Calculated properties

amorphous ternary oxide containing indium and gallium in a mole ratio of 3 to 1, O atom (bonded to 3 In and 1 Ga; 3.98 Å from the defect) at interstitial H (charge -1; as H on metal; nearest metals In at 1.8 Å, In at 1.9 Å, Ga at 3.1 Å, In at 3.2 Å and In at 3.4 Å) by r2SCAN meta-GGA (remark: such values missed their lab check; a learned potential made the glass; usually not the lowest form at this charge; includes a lasting rearrangement of the glass) => NQCC C_Q for ¹⁷O -2.53 MHz, asymmetry parameter η of the electric field gradient tensor 0.74
amorphous multicomponent oxide with In, Ga and Zn cations in a mole ratio of 4:1:1, O atom (neighbours Zn at 1.93 Å (which has 4 O), Zn at 1.95 Å (5 O), In at 2.08 Å (5 O); 2.64 Å from the defect) at interstitial H (charge -1; as H on metal; nearest metals In at 1.8 Å, In at 1.9 Å, Zn at 3.1 Å, In at 3.3 Å and Ga at 3.3 Å) by HSE06 on r2SCAN geometries (remark: such values missed their lab check; a learned potential made the glass; usually not the lowest form at this charge) => NQCC C_Q for ¹⁷O 3.78 MHz, asymmetry parameter η of the electric field gradient tensor 0.88
amorphous phase of InGaZnO<sub>4</sub> (270 K/ps quench), O atom (bonded to 2 In and 1 Zn; 2.73 Å from the defect) at interstitial H (charge -1; as H on metal; nearest metals In at 1.8 Å, In at 2.8 Å, Zn at 3.1 Å, Ga at 3.1 Å and Zn at 3.3 Å) by LAK on r2SCAN geometries (remark: such values missed their lab check; a learned potential made the glass; usually not the lowest form at this charge) => NQCC C_Q for ¹⁷O 4.00 MHz
amorphous multicomponent oxide with In, Ga and Zn cations in a mole ratio of 1:3:2, O atom (bonded to 2 Ga and 1 Zn; 2.96 Å from the defect) at an O vacancy holding one H (charge +1; as H on metal; the missing O was bonded to 1 Ga and 3 Zn; nearest metals Ga at 1.7 Å, Zn at 2.1 Å, Zn at 2.1 Å, Zn at 2.3 Å and Ga at 3.0 Å) by LAK on r2SCAN geometries (remark: such values missed their lab check; a learned potential made the glass) => NQCC C_Q for ¹⁷O 4.39 MHz
amorphous multicomponent oxide with In, Ga and Zn cations in a mole ratio of 1:2:1, O atom (bonded to 2 Ga and 1 Zn; 3.28 Å from the defect) at an O vacancy (charge 0; the missing O was bonded to 1 In and 2 Ga; nearest metals In at 1.6 Å, Ga at 1.7 Å, Ga at 2.9 Å, In at 3.1 Å and Zn at 3.4 Å) by HSE06 on r2SCAN geometries (remark: such values missed their lab check; a learned potential made the glass; includes a lasting rearrangement of the glass; the sign means little, as η is near 1) => NQCC C_Q for ¹⁷O 5.51 MHz
amorphous multicomponent oxide with In, Ga and Zn cations in a mole ratio of 4:2:3, O atom (bonded to 3 In and 1 Ga; 3.55 Å from the defect) at an O vacancy (charge +2; the missing O was bonded to 2 In and 1 Zn; nearest metals Zn at 2.0 Å, In at 2.4 Å, In at 2.6 Å, In at 3.1 Å and Zn at 3.1 Å) by LAK on r2SCAN geometries (remark: such values missed their lab check; a learned potential made the glass; the sign means little, as η is near 1) => NQCC C_Q for ¹⁷O -1.54 MHz
non-crystalline In<sub>2</sub>O<sub>3</sub>, O atom (bonded to 4 In; 3.26 Å from the defect) at interstitial H (charge +1; as a hydroxyl; nearest metals In at 2.5 Å, In at 2.5 Å, In at 2.6 Å, In at 2.7 Å and In at 2.8 Å) by r2SCAN meta-GGA (remark: such values missed their lab check; a learned potential made the glass) => NQCC C_Q for ¹⁷O 2.04 MHz, asymmetry parameter η of the electric field gradient tensor 0.37
amorphous In-Zn oxide (In:Zn = 1:2), O atom (bonded to 3 Zn; to 1 In and 3 Zn without the defect; 2.94 Å from the defect) at an O vacancy holding one H (charge +1; as H on metal; the missing O was bonded to 1 In and 2 Zn; nearest metals Zn at 1.9 Å, In at 2.0 Å, Zn at 2.0 Å, In at 3.2 Å and Zn at 3.3 Å) by LAK on r2SCAN geometries (remark: such values missed their lab check; a learned potential made the glass) => NQCC C_Q for ¹⁷O 3.31 MHz